{"compound": "HgCrF6", "space_group": "R-3", "method": "r²SCAN", "magnetization M [Bohr magnetons per atom]": 0.25}